DFT results

monoclinic ZrO2 (P21/c), vacancy of O next to interstitial H, charge -2, spin 1/2, on the O site with 4 Zr at a mean 2.21 Å, about C1 symmetry, nucleus: Zr with 1 H at 1.98 Å and 6 O at 2.12 to 2.31 Å, 3.28 Å from the atom with the most spin
functional: r²SCAN on HSE06 geometries
remark: not checked against measurements
⁹¹Zr quadrupole coupling constant C_Q: -14.9 MHz